Computed values

- Y5Ge6 in Cmmm: r²SCAN crystallographic density Dx 5.95 g cm⁻³, decomposition energy (negative if stable) 45 meV per atom, atomisation energy per atom 4.85 eV per atom, electronic density of states at the Fermi level N(EF) 0.38 per eV per atom
- beta-W-type Nb3In: PBEsol, harmonic softest optical mode frequency at q = 0 in GGA-PBEsol (negative if unstable) 72 1/cm, highest Γ-point phonon frequency without LO-TO splitting (PBEsol) 199 1/cm, PBEsol frequency of the softest cell-doubling mode (negative values denote imaginary modes) -51 1/cm, PBEsol minimum phonon frequency ω_min (negative if imaginary, otherwise set to 0) -51 1/cm, highest phonon frequency calculated with PBEsol 201 1/cm
- In3Se2 in R-3m: G₀W₀@r2SCAN band narrowing at EF from r2SCAN to G0W0 -4 %, G0W0 occupied bandwidth (r2SCAN starting point) 7.71 eV, G0W0 quasiparticle weight at the Fermi level (r2SCAN starting point) 0.732
- Ag2SnTe2Se in Cmc21, (010)-oriented surface: r2SCAN+rVV10 (remark: perhaps lowered by a distortion) surface energy per unit area 0.31 J/m²
- GeSiTe3 in P-31m: Ziman's formula (on r2SCAN's electron-phonon coupling, with PBEsol's spin-orbit correction) relative increase in electron-phonon resistivity with temperature at 300 K in r²SCAN (spin-orbit correction included, if any) 0.348 % per K
- Ag2ZnIn2S5 in C2221: HSE calculated band-gap energy 1.74 eV
- Zr2Co2Pb in P4/mbm, (201)-oriented surface: r²SCAN surface energy per unit area 1.59 J/m²
- BaMg2Sb2 in P-3m1: r²SCAN crystallographic density Dx 4.38 g cm⁻³, decomposition energy (negative if stable) -112 meV per atom, atomisation energy per atom 3.08 eV per atom [measured: density = 4.47 g/cm³ (Al2CaSi2 type, X-ray density)]